Pb₃GeO₈ (#148) was studied in DFT-PBEsol, where its bulk modulus B0 equals 168 GPa.

Sr₂RuGaN (#123) was studied in DFT-PBEsol, where its bulk modulus B0 equals 73 GPa.

CdMg₄Se₄Te (#44) was studied in PET-OMat-S (machine-learned potential), where its bulk modulus B0 equals 42 GPa.

Zr₂ZnGa (#123) was studied in DFT-PBEsol, where its bulk modulus B0 equals 114 GPa.